DFT results

According to DFT (r2SCAN), the (010) face of Na₅LiC₆ in No. 44 (18.2 Å thick) has a mean nearest-neighbour distance of 1.882 angstrom, a z_max − z_min of the slab's atomic positions of 16.11 angstrom and a minimum nearest-neighbour distance of 1.250 angstrom.
According to PBE+D3(BJ), a two-dimensional (2D) nanosheet of SnCuO₂ in No. 99 (1-layer-thick film) has a mean nearest-neighbour distance of 2.019 angstrom, a separation of the outermost nuclei along the surface normal of 1.545 angstrom and an a of 3.818 angstrom.
According to DFT-PBE, the (001) face of LaB₁₂ in No. 225 (3.8 Å thick) has a mean nearest-neighbour distance of 1.737 angstrom, a z_max − z_min of the slab's atomic positions of 2.013 angstrom and a minimum nearest-neighbour distance of 1.565 angstrom.
At the DFT (r2SCAN) level, the (110) face of clausthalite (PbSe) (11.0 Å thick) shows a mean nearest-neighbour distance of 2.967 angstrom, a z_max − z_min of the slab's atomic positions of 8.580 angstrom and a minimum nearest-neighbour distance of 2.922 angstrom.